DFT results

[PBE] trigonal HfZrCrN3 (P3m1), with the lattice vectors of CrTiHfN3: D(E) averaged from about 0.4 eV below to about 0.4 eV above EF = 0.249 states/eV per atom, maximum site-projected spin moment = 2.105 μB
[PBE] hexagonal WZrO2 (P-6): D(E) averaged from about 0.4 eV below to about 0.4 eV above EF = 0.582 states/eV per atom
[optB88-vdW] monoclinic Mo3NbS3Se2Te3 (Pm), under uniaxial strain of +2.25% in the [100] direction (remark: doubtful): D(E) averaged from about 0.4 eV below to about 0.4 eV above EF = 0.281 states/eV per atom
[r2SCAN] Hf5ZrN6 (P-6m2), at 8 GPa: D(E) averaged from about 0.4 eV below to about 0.4 eV above EF = 0.227 states/eV per atom